Computed values

PuGa₃ (Pm3̄m) by PET-OMat-S (machine-learned potential) => elastic Debye temperature 249.7 K
Nb₁₀PdPt (C2/m) by DFT-PBEsol => elastic Debye temperature 345.8 K
Zr₃SiP (Cmcm) by DFT-PBEsol => elastic Debye temperature 346.4 K
calcium orthotellurate (Ca₃TeO₆) (R3̄) by DFT-r2SCAN => elastic Debye temperature 535.3 K
Sc5In3 (Cmmm) by DFT-r2SCAN (remark: doubtful: it relaxed to a cell whose proportions differ from the given one's by over 8%) => elastic Debye temperature 241.8 K
C₄H₄Br₂HgN₂ (C2/c) by rVV10 => elastic Debye temperature 144.9 K
NbMo₅ (Cmmm) by DFT-HSE06 => elastic Debye temperature 480.0 K
BaPbO₂ (P4/mmm) by DFT-HSE06 => elastic Debye temperature 277.1 K